Computed values

| crystal | symmetry | case | functional | remark | conduction-band effective mass [m_0] |
|---|---|---|---|---|---|
| ZnAlGaSe4 | I-4 | - | DFT-PBE | - | 0.16 |
| Ga<sub>4</sub>AlSb<sub>3</sub>As<sub>2</sub> | Imm2, No. 44 | - | DFT-r2SCAN | - | 0.04 |
| Na3LiNb4O12 | R3 | - | rSCAN | - | 1.06 |
| Mg<sub>3</sub>SeO<sub>6</sub> | R-3, No. 148 | - | rSCAN | - | 0.54 |
| PbBr<sub>2</sub> | P6<sub>3</sub>mc, No. 186 | - | rVV10 | - | 0.40 |
| MgCdZn<sub>3</sub>S<sub>5</sub> | R3m, No. 160 | - | WC | - | 0.18 |
| HfPtS<sub>2</sub>Se<sub>2</sub> | Pm, No. 6 | - | rev-vdW-DF2 | - | 0.52 |
| ordered Hf<sub>0.75</sub>Zr<sub>0.25</sub>S<sub>2</sub> | - | two-dimensional crystal | rev-vdW-DF2 | doubtful | 0.45 |
| Mg2CdZnO4 | P3m1 | - | DFT-PBE | - | 0.24 |
| MnP<sub>2</sub>SnSe<sub>6</sub> | - | two-dimensional crystal | DFT (LDA) | - | 1.07 |
| CsTlSnCl<sub>6</sub> | F-43m, No. 216 | - | DFT-PBEsol | - | 0.48 |
| ScBi3O4Se2 | Amm2 | - | DFT-PBEsol | - | 0.55 |
| As2S3 | Pnma | - | GLLB-SC | - | 0.38 |
| LaYTaNbO<sub>8</sub> | C2, No. 5 | - | DFT-PBEsol | doubtful | 1.51 |
| SbPbAsO<sub>6</sub> | P312, No. 149 | - | DFT-r2SCAN | - | 0.38 |
| MgCdTeSe | I2<sub>1</sub>2<sub>1</sub>2<sub>1</sub>, No. 24 | - | DFT-PBEsol | - | 0.13 |
| In<sub>3</sub>GaAl<sub>4</sub>P<sub>6</sub>As<sub>2</sub> | Pm, No. 6 | - | DFT-PBEsol | doubtful | 0.33 |
| ordered CaI<sub>1.25</sub>Br<sub>0.75</sub> | Cm, No. 8 | - | DFT-r2SCAN | - | 0.67 |
| Hf<sub>2</sub>O<sub>2</sub>STe | P2<sub>1</sub>, No. 4 | - | DFT-PBE | - | 0.94 |
| CaMgSiCO<sub>6</sub> | R3, No. 146 | - | DFT-PBEsol | - | 0.75 |
| Cs<sub>2</sub>SnBr<sub>3</sub>Cl<sub>3</sub> | Fmm2, No. 42 | - | DFT-PBEsol | - | 0.43 |
| SnSSe | P3m1, No. 156 | two-dimensional crystal, thickness of 4 layers | DFT (LDA) | - | 0.35 |
| CaH2GeO4 | I-42d | - | WC | - | 0.43 |
| Cd6Te3S2Se | Cm | - | DFT-PBEsol | - | 0.07 |
| Ga<sub>7</sub>AlSbP<sub>2</sub>As<sub>5</sub> | Pm, No. 6 | - | DFT-r2SCAN | - | 0.09 |
| V2WO8 | P2 | - | LAK | - | 0.91 |
| ordered AlSb<sub>0.5</sub>P<sub>0.5</sub> | P-4m2, No. 115 | - | DFT-r2SCAN | - | 0.27 |
| Tl<sub>3</sub>Br<sub>2</sub>I | P-6m2, No. 187 | - | DFT-PBEsol | - | 0.22 |
| SnSiGeO<sub>6</sub> | P1, No. 1 | - | DFT-r2SCAN | - | 0.48 |
| Cd<sub>2</sub>Zn<sub>3</sub>Se<sub>4</sub>Te | Imm2, No. 44 | - | DFT-PBE | - | 0.06 |
| Sb2S3 | R-3m | sheet, 2 layers | r²SCAN+D4 | - | 0.16 |
| Li4Ga2AlInO8 | C2 | - | AM05 | - | 0.44 |